DFT results

HISS gives a V_O–2H complex near the a-Al2O3/β-Ga2O3(-201) interface (3.1 Å deep in a-Al2O3, measured from interface 1) (remark: one site in one model; the passivant doesn't stay bonded at the defect; its depth differs with its charge; the same calculation in HSE06 missed its lab check) a transition level above valence band of β-Ga2O3 (+4/+2) of 3.77 eV.
HISS predicts that W on Ga's site near the interface of amorphous SiO2 on β-Ga2O3(-201) (distance into β-Ga2O3 from interface 1: 2.6 Å) (remark: one site in one model) has a transition level above valence band of β-Ga2O3 (+3/+2) of 2.06 eV, a transition level above valence band of β-Ga2O3 (+2/+1) of 3.47 eV and a transition level above valence band of β-Ga2O3 (+1/0) of 4.54 eV.